- (100)-oriented monoclinic AcHO$_2$ surface (P2$_1$, no. 4), slab thickness = 17.0 Å: DFT-HSE06 calculated band gap 4.32 eV
- CoFe3PtNi3 (Cm): PBEsol+DMFT calculated band gap 0.00 eV
- monoclinic HfTi$_3$Pd$_4$In$_2$Sb$_2$ (C2, no. 5): HSE12 calculated band gap 0.80 eV
- tetragonal Li$_2$YLuPt$_2$Ge$_2$ (P-4m2, no. 115): MGGAC calculated band gap 0.83 eV
- Ca4AlGa3As4O4 (Cm): DFT-PBEsol calculated band gap 1.57 eV
- (001)-oriented orthorhombic TiMoSi surface (Pnma, no. 62), slab thickness = 12.0 Å: DFT-HSE06 calculated band gap 0.00 eV
- cubic W$_3$Au (Pm-3n, no. 223): HSE12 calculated band gap 0.00 eV
- (110)-oriented tetragonal Mg$_5$PdAg$_4$ surface (P4/mmm, no. 123), slab thickness = 9.2 Å: DFT-HSE06 calculated band gap 0.00 eV